Simulation summary

Crystal, Space group, Case, measured, Method, Remark, Result
LaLuAl2O6, P4/mmm, at 3 GPa, -, HSE06, -, calculated E_g^dir 5.236 eV; hole effective mass (harmonic mean over directions) 0.808 m_e
CsAuZnSe2, Cmme, -, -, r2SCAN, -, calculated E_g^dir 2.316 eV
BeSe2 (beryllium selenide), Pnnm, under an applied pressure of 2 GPa, -, HSE06, -, calculated E_g^dir 1.288 eV
Ca2PH, P4/nmm, -, -, HSE06, -, calculated E_g^dir 2.319 eV; polycrystalline shear modulus in the Voigt-Reuss-Hill approximation 38.20 GPa; Hill-averaged Young's modulus 92.84 GPa; c11 91.33 GPa; c12 39.12 GPa; c13 19.28 GPa
KNaTl2Cl8 (potassium sodium thallium chloride), I-4, -3% [100] uniaxial strain, -, DD-r2SCANH, -, calculated E_g^dir 4.788 eV
Cd6S2Se3Te, Pm, -, -, LDA, doubtful: the gap is so narrow that the bands may be crossed or inverted, calculated E_g^dir 0.125 eV
ZrGeTe4, Cmc2_1, under an applied pressure of 1.5 GPa, -, HSE06, -, calculated E_g^dir 0.721 eV
AGS, R-3m, +1.5% shear deformation between [11-20] and [1-100], "unstrained AgGaS2 (chalcopyrite, I-42d): band gap = 2.55 eV", r2SCAN+rVV10, -, calculated E_g^dir 1.656 eV
K2NaHfOF5, I4mm, -, -, HSE06, -, calculated E_g^dir 6.451 eV
BaYCuTe3 (barium yttrium copper telluride), Cmcm, -, -, HSE06, -, calculated E_g^dir 1.547 eV; median optical transition energy 4.895 eV
Cs4MgCdGe2 (cesium magnesium cadmium germanide), C2/m, cell parameters taken from Cs4MgCdPb2, -, HSE06, -, calculated E_g^dir 0.334 eV
LiZnCdGaSe4, I-4, "biaxial ε_∥ = +1.5%, (110) plane", -, HSE06, -, calculated E_g^dir 2.396 eV; hole effective mass (harmonic mean over directions) 0.421 m_e; strain-induced change in total energy 2.843 meV/atom; half-trace of the in-plane stress tensor (compression negative) 1.218 GPa
AuRhO2, R-3m, +3.6% shear strain between [1-100] and [0001], -, mBJ, doubtful, calculated E_g^dir 1.868 eV
YSCl, Pmmn, -, -, vdW-DF, -, calculated E_g^dir 2.947 eV
Cd2Al2Se3Te2, P-3m1, "biaxial ε_∥ = -1.5%, (0001) plane", -, r2SCAN0, -, calculated E_g^dir 2.793 eV
InAl5NAs5, Pmm2, -, -, HSE06, -, calculated E_g^dir 1.359 eV; hole effective mass (harmonic mean over directions) 0.322 m_e